monoclinic ordered AuScTe$_{0.25}$Se$_{1.75}$ (Pm, #6), fixed Au$_{4}$In$_{4}$TeSe$_{7}$ cell | PBEsol (remark: doubtful: a control may not isolate what it is meant to, or may not be quite as described) | directionally averaged hole effective mass (harmonic mean): 0.808 m0
tetragonal Sr$_{2}$Ca$_{2}$Sb$_{2}$Te (I4/mmm, #139) | BEEF-vdW | directionally averaged hole effective mass (harmonic mean): 0.249 m0
rhombohedral LuZn$_{2}$SbO$_{6}$ (R3, #146) | optB88-vdW | directionally averaged hole effective mass (harmonic mean): 2.536 m0
NaBrF2 (R-3m) | r2SCAN | directionally averaged hole effective mass (harmonic mean): 1.282 m0
orthorhombic ordered Ga$_{0.8}$Al$_{0.2}$As$_{0.4}$Sb$_{0.6}$ (Imm2, #44) | r2SCAN | directionally averaged hole effective mass (harmonic mean): 0.092 m0
rhombohedral PbIn$_{2}$SnO$_{6}$ (R$\bar{3}$, #148), P = 3 GPa | TM (remark: doubtful) | directionally averaged hole effective mass (harmonic mean): 1.543 m0
Y3NbO7 (Pnma) | r2SCAN+D3(BJ)-ATM | directionally averaged hole effective mass (harmonic mean): 2.934 m0
delafossite silver indium oxide, -1% equibiaxial strain in (11$\bar{2}$0) | PBEsol (remark: doubtful: the gap is so narrow that the bands may be inverted) | directionally averaged hole effective mass (harmonic mean): 0.872 m0
rhombohedral ordered Zr$_{0.25}$Ti$_{0.75}$S$_{2}$ (R$\bar{3}$m, #166) | r2SCAN+D3(BJ) | directionally averaged hole effective mass (harmonic mean): 0.267 m0
BaCa3S4 (Cmmm) | BEEF-vdW | directionally averaged hole effective mass (harmonic mean): 0.611 m0
monoclinic AlBiO$_{3}$ (C2/m, #12), fixed ScBiO$_{3}$ cell | r2SCAN | directionally averaged hole effective mass (harmonic mean): 1.989 m0
orthorhombic calcium iodide (Pnma, #62) | MGGAC | directionally averaged hole effective mass (harmonic mean): 0.999 m0
Au3TeSe3Br (R3m) | r2SCAN | directionally averaged hole effective mass (harmonic mean): 1.028 m0
monoclinic C$_{4}$H$_{2}$N$_{4}$S$_{4}$ (C2/c, #15), P = 1.5 GPa | r2SCAN+D3(BJ) (remark: doubtful) | directionally averaged hole effective mass (harmonic mean): 2.665 m0
orthorhombic ordered Mg$_{0.4}$Zn$_{0.6}$S (Imm2, #44), +1% [010] uniaxial strain, lateral dimensions fixed | PBEsol | directionally averaged hole effective mass (harmonic mean): 0.490 m0 | strain energy: 0.607 meV per atom | uniaxial normal stress (compression negative): 1.114 GPa
tetragonal Pb$_{3}$In$_{2}$O$_{6}$ (I4/mmm, #139) | r2SCAN+rVV10 | directionally averaged hole effective mass (harmonic mean): 1.353 m0 | median photon energy of the optical transitions: 5.159 eV
montroydite (mercury(II) oxide) | MS1 (remark: doubtful) | directionally averaged hole effective mass (harmonic mean): 1.231 m0
Zn2SSe (R3m), at 4.5 GPa | GLLB-SC | directionally averaged hole effective mass (harmonic mean): 0.336 m0
cubic BaTiPb$_{2}$O$_{6}$ (F$\bar{4}$3m, #216) | EV93 (remark: doubtful) | directionally averaged hole effective mass (harmonic mean): 1.791 m0
C18H4Cl4As4S4 (P-1), +1.5% uniaxial strain along [001] | r2SCAN+D4 (remark: doubtful) | directionally averaged hole effective mass (harmonic mean): 2.468 m0
Nb4Ir4Ga2BiSb (I-4), +2.25% shear strain between [110] and [001] | r2SCAN | directionally averaged hole effective mass (harmonic mean): 0.465 m0 | strain energy: 2.464 meV per atom | shear stress: 1.821 GPa
monoclinic C$_{4}$H$_{10}$N$_{4}$S$_{2}$ (P2$_{1}$/c, #14) | r2SCAN+D3(BJ) | directionally averaged hole effective mass (harmonic mean): 2.340 m0
trigonal Ga$_{3}$B$_{5}$N$_{7}$P (P3m1, #156) | LAK | directionally averaged hole effective mass (harmonic mean): 0.345 m0
monoclinic C$_{8}$H$_{18}$N$_{2}$Te$_{4}$ (C2/m, #12), P = 0.5 GPa | rVV10 | directionally averaged hole effective mass (harmonic mean): 2.825 m0
hexagonal GaBN$_{2}$ (P$\bar{6}$m2, #187) | TASK (remark: doubtful) | directionally averaged hole effective mass (harmonic mean): 0.502 m0
monoclinic Zn$_{2}$CdPb$_{4}$STe$_{6}$ (Cm, #8), fixed Zn$_{2}$CdHg$_{4}$STe$_{6}$ cell | r2SCAN | directionally averaged hole effective mass (harmonic mean): 0.608 m0
tetragonal CdPb$_{4}$S$_{5}$ (I4/mmm, #139) | PBEsol | directionally averaged hole effective mass (harmonic mean): 0.200 m0
MgSiO3 (P21/c), +2% biaxial strain in the (100) plane | r2SCAN | directionally averaged hole effective mass (harmonic mean): 5.800 m0 | strain energy: 4.537 meV per atom | mean in-plane stress σ$_{∥}$ (positive = tensile): 3.210 GPa
trigonal Ge$_{3}$Cl$_{2}$Br$_{4}$ (P$\bar{3}$m1, #164), +2.4% equibiaxial strain in (0001) | LDA | directionally averaged hole effective mass (harmonic mean): 1.193 m0
tetragonal ordered Al$_{2}$Sn$_{0.5}$Si$_{0.5}$S (I$\bar{4}$, #82) | r2SCAN | directionally averaged hole effective mass (harmonic mean): 0.412 m0
monoclinic SbS$_{2}$ (C2/m, #12), +3% biaxial strain parallel to (001), zero out-of-plane strain | rev-vdW-DF2 | directionally averaged hole effective mass (harmonic mean): 0.337 m0 | strain energy: 14.62 meV per atom | mean in-plane stress σ$_{∥}$ (positive = tensile): 3.166 GPa
Mg4HgPbSe4Te2 (Cm), +1.5% biaxial strain in the (010) plane | r2SCAN | directionally averaged hole effective mass (harmonic mean): 0.879 m0 | strain energy: 1.932 meV per atom | mean in-plane stress σ$_{∥}$ (positive = tensile): 0.697 GPa